formula & symmetry & method & position of the strongest Raman peak [cm-1] & area percentage of the strongest Raman peak & scattering efficiency of the strongest Raman line [×10⁻⁹ per cm per sr] & total Raman scattering efficiency [×10⁻⁹ per cm per sr] & Tr(ε_∞)/3 \\
\hline
HgZn₂Te₃ & Cc & r²SCAN+rVV10 and r²SCAN & 127 & 23 & 580 & 2500 & 9.30 \\